GLLB-SC gives GeSi2O6 (space group C222) an electron band mass of 0.60 m₀.

DFT (PBE) predicts that Al2NP (space group P-6m2) has an electron band mass of 0.13 m₀.

mBJ predicts that alpha-LiAlO2 has an electron band mass of 0.58 m₀.

r2SCAN+D3(BJ) gives BAlNAs (space group Pmc2_1) an electron band mass of 0.29 m₀.

rev-vdW-DF2 predicts that B12GeC2 (space group Cm) (+2.4% uniaxial strain along [001], other dimensions held) (remark: doubtful) has an electron band mass of 0.43 m₀.

DFT-LDA gives Ba2ZrSnO6 (space group P4/mmm) (+2.4% biaxial strain in the (001) plane) an electron band mass of 0.32 m₀.

DFT (PBEsol) predicts that 4H-SiC (space group P6_3mc) (+2% biaxial strain in the (11-20) plane, other dimensions held) has an electron band mass of 0.35 m₀. Experiment gives unstrained SiC (4H, P63mc) an electron mass of 0.36 m_e (300 K).

revPBE+D3(BJ) gives Ga4NP3 (space group P-4m2) (+6.75% shear strain between [100] and [001]) an electron band mass of 0.10 m₀.

DFT (r2SCAN) predicts that YAlN2 (space group P-6m2) has an electron band mass of 0.18 m₀.

DFT-LDA gives SnWO5 (space group Pm) (+1.8% shear strain between [100] and [010]) (remark: doubtful: the cells may differ in a second way, such as a distortion that only some of them made, so their differences needn't come from the stated change) an electron band mass of 0.51 m₀.

vdW-DF-cx gives Cu4In3AlO8 (space group C2/m) (+0.75% biaxial strain in the (001) plane) an electron band mass of 0.46 m₀.

AM05 gives La2ScAlO6 (space group P-6m2) an electron band mass of 1.02 m₀.

DFT (PBE) gives Sr2HfPbO6 (space group Fm-3m) an electron band mass of 0.31 m₀.

DFT (r2SCAN) gives Sn3GeO8 (space group Immm) (+1.5% biaxial strain in the (100) plane) an electron band mass of 0.22 m₀.

revPBE gives an isolated sheet of SnSe (remark: doubtful) an electron band mass of 0.17 m₀.

DFT-LDA gives ScHO2 (space group Cmc2_1) an electron band mass of 1.55 m₀.

r2SCAN+rVV10 predicts that GeHfO4 (space group P-3m1) (P3m1 order with 38% unlike pairs) has an electron band mass of 0.47 m₀.

r2SCAN+D3(BJ) gives B2NP (space group P-6m2) (at 2 GPa) an electron band mass of 0.12 m₀.

DFT-LDA predicts that orthorhombic ZnSiN2 (at 20 GPa) has an electron band mass of 0.40 m₀.

PBE+SOC gives SnCdSe2 (space group R3m) an electron band mass of 0.15 m₀.

DFT (PBE) predicts that BeS (space group P4_2/mnm) has an electron band mass of 0.57 m₀.

DFT (PBE) gives m-HfO2 (+1% biaxial strain in the (010) plane, other dimensions held) an electron band mass of 1.52 m₀.

DFT-LDA predicts that ilmenite-type ZnTiO3 (space group R-3) (remark: doubtful) has an electron band mass of 3.24 m₀.

DFT (PBEsol) predicts that Rb2SeCl3I3 (space group R3m) (at 2 GPa) (remark: doubtful) has an electron band mass of 0.30 m₀.